compound	case	theory	remark	result
amorphous In-Ga-Zn-O (In:Ga:Zn = 1:3:6)	O atom (bonded to 4 Zn; 3.67 Å from the defect) at an O vacancy holding one H (charge +1; as H on metal; the missing O was bonded to 1 Ga and 3 Zn; nearest metals Zn at 1.8 Å, Zn at 1.9 Å, Zn at 2.3 Å, Ga at 2.8 Å and Zn at 3.3 Å)	r2SCAN meta-GGA	such values missed their lab check; a learned potential made the glass	nuclear quadrupole coupling constant C_Q of ¹⁷O 2.61 MHz; EFG asymmetry parameter η 0.60
low-density amorphous structure of InGaZnO4 at 5.53 grams per cubic centimetre	O atom (bonded to 1 Ga and 2 Zn; to 1 Ga and 3 Zn without the defect; 3.55 Å from the defect) at interstitial H (charge +1; as a hydroxyl; nearest metals In at 2.5 Å, Zn at 2.6 Å, Zn at 2.8 Å, Ga at 2.9 Å and Zn at 3.2 Å)	r2SCAN meta-GGA	such values missed their lab check; a learned potential made the glass; the sign means little, as η is near 1	nuclear quadrupole coupling constant C_Q of ¹⁷O 3.10 MHz; EFG asymmetry parameter η 0.94
amorphous Ga-Zn-O with Ga:Zn = 1:5	O atom (bonded to 2 Ga and 1 Zn; 3.29 Å from the defect) at interstitial H (charge -1; as H on metal; nearest metals Zn at 1.7 Å, Zn at 2.0 Å, Zn at 2.2 Å, Zn at 3.0 Å and Ga at 3.2 Å)	LAK on r2SCAN geometries	such values missed their lab check; a learned potential made the glass; usually not the lowest form at this charge	nuclear quadrupole coupling constant C_Q of ¹⁷O 4.76 MHz
amorphous In-Ga-Zn-O (In:Ga:Zn = 5:1:3)	O atom (bonded to 2 In and 1 Zn; 3.15 Å from the defect) at an O vacancy holding one H (charge +1; as H on metal; the missing O was bonded to 1 Ga and 2 Zn; nearest metals Ga at 1.8 Å, Zn at 2.0 Å, Zn at 2.3 Å, Zn at 2.9 Å and Zn at 3.2 Å)	r2SCAN meta-GGA	such values missed their lab check; a learned potential made the glass	nuclear quadrupole coupling constant C_Q of ¹⁷O 5.66 MHz; EFG asymmetry parameter η 0.55
amorphous In-Ga-Zn-O (In:Ga:Zn = 1:1:4)	O atom (bonded to 2 Ga and 2 Zn at 1.84 to 2.24 Å), quenched sample no. 1, free of defects	LAK on r2SCAN geometries	such values missed their lab check; a learned potential made the glass	nuclear quadrupole coupling constant C_Q of ¹⁷O 3.35 MHz
amorphous In-Ga-Zn-O (In:Ga:Zn = 1:1:2)	O atom (bonded to 1 Ga and 2 Zn; 1.91 Å from the defect) at interstitial H (charge -1; as a hydroxyl; nearest metals Ga at 2.5 Å, In at 2.7 Å, Ga at 2.8 Å, In at 3.0 Å and Zn at 3.1 Å)	HSE06 on r2SCAN geometries	such values missed their lab check; a learned potential made the glass; the structure isn't a minimum in HSE06; metals trap two of the electrons, and in HSE06 such forms are almost never as stable as charge +1; includes a lasting rearrangement of the glass	nuclear quadrupole coupling constant C_Q of ¹⁷O 3.01 MHz
In2O3 with an amorphous structure	O atom (bonded to 4 In; 2.68 Å from the defect) at interstitial H (charge -1; as H on metal; nearest metals In at 1.8 Å, In at 1.9 Å, In at 3.2 Å, In at 3.3 Å and In at 3.4 Å)	HSE06 on r2SCAN geometries	such values missed their lab check; a learned potential made the glass; usually not the lowest form at this charge; includes a lasting rearrangement of the glass; the sign means little, as η is near 1	nuclear quadrupole coupling constant C_Q of ¹⁷O 1.77 MHz
amorphous Ga2O3	O atom (bonded to 3 Ga; 3.78 Å from the defect) at an O vacancy holding one H (charge -1; as H on metal; the missing O was bonded to 3 Ga; nearest metals Ga at 1.3 Å, Ga at 1.6 Å, Ga at 2.6 Å, Ga at 3.5 Å and Ga at 3.5 Å)	r2SCAN meta-GGA	such values missed their lab check; a learned potential made the glass; metals trap two of the electrons, and in HSE06 such forms are almost never as stable as charge +1	nuclear quadrupole coupling constant C_Q of ¹⁷O 4.97 MHz; EFG asymmetry parameter η 0.52
amorphous In-Ga-O with In:Ga = 3:1	O atom (bonded to 2 In and 1 Ga; 2.77 Å from the defect) at interstitial H (charge -1; as H on metal; nearest metals In at 1.9 Å, In at 2.0 Å, In at 3.2 Å, In at 3.4 Å and In at 3.5 Å)	r2SCAN meta-GGA	such values missed their lab check; a learned potential made the glass; usually not the lowest form at this charge	nuclear quadrupole coupling constant C_Q of ¹⁷O 4.32 MHz; EFG asymmetry parameter η 0.65
amorphous In-Ga-O with In:Ga = 2:1	O atom (bonded to 3 In and 1 Ga at 1.84 to 2.37 Å), quenched sample no. 1, free of defects	HSE06 on r2SCAN geometries	such values missed their lab check; a learned potential made the glass	nuclear quadrupole coupling constant C_Q of ¹⁷O -3.56 MHz
amorphous In-Ga-Zn-O (In:Ga:Zn = 3:1:1)	O atom (bonded to 4 In; 3.44 Å from the defect) at interstitial H (charge -1; as a hydroxyl; nearest metals In at 2.5 Å, In at 2.6 Å, In at 2.7 Å, Zn at 2.8 Å and In at 2.8 Å)	LAK on r2SCAN geometries	such values missed their lab check; a learned potential made the glass; metals trap two of the electrons, and in HSE06 such forms are almost never as stable as charge +1; includes a lasting rearrangement of the glass	nuclear quadrupole coupling constant C_Q of ¹⁷O 3.18 MHz
amorphous In-Ga-Zn-O (In:Ga:Zn = 2:1:2)	O atom (bonded to 1 In and 2 Ga; 2.70 Å from the defect) at interstitial H (charge -1; as H on metal; nearest metals Ga at 1.6 Å, Ga at 2.1 Å, Zn at 2.9 Å, Ga at 3.2 Å and Ga at 3.2 Å)	HSE06 on r2SCAN geometries	such values missed their lab check; a learned potential made the glass; usually not the lowest form at this charge	nuclear quadrupole coupling constant C_Q of ¹⁷O 6.01 MHz
amorphous In-Ga-Zn-O (In:Ga:Zn = 4:2:3)	O atom (bonded to 1 Ga and 2 Zn; 2.81 Å from the defect) at interstitial H (charge -1; as a hydroxyl; nearest metals Zn at 2.4 Å, Ga at 2.5 Å, Zn at 3.0 Å, In at 3.2 Å and Ga at 3.3 Å)	HSE06 on r2SCAN geometries	such values missed their lab check; a learned potential made the glass; it may ionize in a larger cell; metals trap two of the electrons, and in HSE06 such forms are almost never as stable as charge +1; includes a lasting rearrangement of the glass	nuclear quadrupole coupling constant C_Q of ¹⁷O 5.09 MHz
amorphous In-Ga-Zn-O (In:Ga:Zn = 2:1:1)	O atom (bonded to 1 In, 1 Ga and 1 Zn; 2.69 Å from the defect) at interstitial H (charge +1; as a hydroxyl; nearest metals Zn at 2.4 Å, In at 2.6 Å, Zn at 2.6 Å, Ga at 2.7 Å and In at 2.8 Å)	r2SCAN meta-GGA	such values missed their lab check; a learned potential made the glass; includes a lasting rearrangement of the glass	nuclear quadrupole coupling constant C_Q of ¹⁷O 5.54 MHz; EFG asymmetry parameter η 0.20
amorphous In-Ga-Zn-O (In:Ga:Zn = 1:2:1)	O atom (bonded to 3 Ga; 2.45 Å from the defect) at interstitial H (charge +1; as a hydroxyl; nearest metals Ga at 2.5 Å, In at 2.7 Å, Zn at 2.7 Å, In at 2.9 Å and Ga at 2.9 Å)	HSE06 on r2SCAN geometries	such values missed their lab check; a learned potential made the glass	nuclear quadrupole coupling constant C_Q of ¹⁷O 5.39 MHz
amorphous In-Zn oxide (In:Zn = 1:1)	O atom (bonded to 4 In; 3.80 Å from the defect) at interstitial H (charge +1; as a hydroxyl; nearest metals Zn at 2.4 Å, In at 2.5 Å, Zn at 2.6 Å, In at 2.6 Å and In at 2.7 Å)	r2SCAN meta-GGA	such values missed their lab check; a learned potential made the glass	nuclear quadrupole coupling constant C_Q of ¹⁷O 1.55 MHz; EFG asymmetry parameter η 0.54
amorphous In-Ga oxide (In:Ga = 1:5)	O atom (bonded to 3 Ga at 1.86 to 1.93 Å) (the higher in coupling of 2 such), defect-free, quenched sample 1	HSE06 on r2SCAN geometries	such values missed their lab check; a learned potential made the glass	nuclear quadrupole coupling constant C_Q of ¹⁷O 6.32 MHz
amorphous In-Ga-Zn-O (In:Ga:Zn = 4:1:1)	O atom (bonded to 2 In, 1 Ga and 1 Zn; 2.36 Å from the defect) at interstitial H (charge -1; as H on metal; nearest metals In at 1.8 Å, In at 2.1 Å, Zn at 2.2 Å, Zn at 2.8 Å and Ga at 3.0 Å)	r2SCAN meta-GGA	such values missed their lab check; a learned potential made the glass; the structure isn't a minimum in HSE06; usually not the lowest form at this charge	nuclear quadrupole coupling constant C_Q of ¹⁷O -1.97 MHz; EFG asymmetry parameter η 0.59
amorphous In-Zn oxide (In:Zn = 1:3)	O atom (bonded to 4 Zn; 3.57 Å from the defect) at interstitial H (charge -1; as a hydroxyl; nearest metals Zn at 2.2 Å, Zn at 2.3 Å, Zn at 2.4 Å, Zn at 2.6 Å and In at 2.8 Å)	HSE06 on r2SCAN geometries	such values missed their lab check; a learned potential made the glass; it may ionize in a larger cell; metals trap two of the electrons, and in HSE06 such forms are almost never as stable as charge +1	nuclear quadrupole coupling constant C_Q of ¹⁷O 2.43 MHz
amorphous In-Ga-Zn oxide (In:Ga:Zn = 1:3:2)	O atom (bonded to 2 Ga; to 2 Ga and 1 Zn without the defect; 1.47 Å from the defect) at interstitial H (charge -1; as a hydroxyl; nearest metals Zn at 2.2 Å, Ga at 2.5 Å, Ga at 2.7 Å, In at 2.8 Å and Ga at 3.0 Å)	LAK on r2SCAN geometries	such values missed their lab check; a learned potential made the glass; it may ionize in a larger cell; metals trap two of the electrons, and in HSE06 such forms are almost never as stable as charge +1; includes a lasting rearrangement of the glass; the sign means little, as η is near 1	nuclear quadrupole coupling constant C_Q of ¹⁷O -4.49 MHz
amorphous Ga-Zn oxide (Ga:Zn = 2:1)	O atom (bonded to 2 Ga and 1 Zn at 1.83 to 2.05 Å), defect-free, quenched sample 2	LAK on r2SCAN geometries	such values missed their lab check; a learned potential made the glass	nuclear quadrupole coupling constant C_Q of ¹⁷O 4.58 MHz
amorphous Ga-Zn oxide (Ga:Zn = 1:1)	O atom (bonded to 1 Ga and 2 Zn; 2.52 Å from the defect) at an O vacancy holding one H (charge +1; as H on metal; the missing O was bonded to 2 Ga and 1 Zn; nearest metals Zn at 1.9 Å, Ga at 2.1 Å, Ga at 2.2 Å, Ga at 3.2 Å and Zn at 3.2 Å)	LAK on r2SCAN geometries	such values missed their lab check; a learned potential made the glass	nuclear quadrupole coupling constant C_Q of ¹⁷O 4.45 MHz
amorphous In-Ga oxide (In:Ga = 1:1)	O atom (bonded to 1 In and 2 Ga at 1.84 to 2.08 Å), defect-free, quenched sample 1	HSE06 on r2SCAN geometries	such values missed their lab check; a learned potential made the glass	nuclear quadrupole coupling constant C_Q of ¹⁷O 5.72 MHz
amorphous In-Ga-Zn-O (In:Ga:Zn = 3:1:2)	O atom (bonded to 2 In, 1 Ga and 1 Zn at 1.81 to 2.48 Å), quenched sample no. 2, free of defects	LAK on r2SCAN geometries	such values missed their lab check; a learned potential made the glass	nuclear quadrupole coupling constant C_Q of ¹⁷O -2.79 MHz